DFT results

MgBe2SeS2 (Cc), -2.4% uniaxial strain along [001]; HSE; theoretical energy band gap: 3.56 eV
CuAgHgSnS4 (I-4); GGA-PBEsol; average volume per atom: 22.3 Å^3/atom
CaFe2Si2 (I4/mmm), +1% uniaxial strain along [100]; r²SCAN; lowest zone-center optical phonon frequency (negative if imaginary): 163.3 cm^-1
InGaAl2N4 (C2/m), at 12 GPa; HSE; unit-cell edge length a: 9.837 Å; b-axis length: 2.948 Å; unit cell dimension c: 5.136 Å; crystallographic density D_x: 6.670 g cm⁻³; nearest-neighbor distance averaged over all atoms: 2.024 Å; shortest bond length from N to its first coordination sphere: 1.982 Å
SrAu2MgSn (I-4m2); vdW-DF2; average volume per atom: 27.0 Å^3/atom
NiCuIn4 (P4/mmm); GGA-PBEsol; lowest zone-center optical phonon frequency (negative if imaginary): 74.50 cm^-1
ScTiZr6Cu4 (I4mm), -1.2% biaxial strain in the (001) plane; r²SCAN+SOC; density of electronic states g(E) within roughly 0.4 eV on either side of the Fermi level: 0.680 states/eV per atom
TiGe2O6 (P-31m); r²SCAN+D3(BJ); effective mass of electrons: 1.34 m₀
SnSi6C (Pm), -1.5% biaxial strain in the (100) plane; r²SCAN (remark: doubtful); lowest zone-center optical phonon frequency (negative if imaginary): -35.05 cm^-1
AlGaN2 (R3m), +1.6% biaxial strain in the (0001) plane; DFT-LDA; average volume per atom: 11.0 Å^3/atom
trigonal K2SiH6; DD-RSH-CAM; theoretical energy band gap: 4.21 eV
Fr2WOCl5 (I4mm), +1% biaxial strain in the (001) plane; PET-MAD-S 1.6 (machine-learned potential); energy relative to the unstrained structure: 0.188 meV per atom; average in-plane stress (tensile positive): 0.098 GPa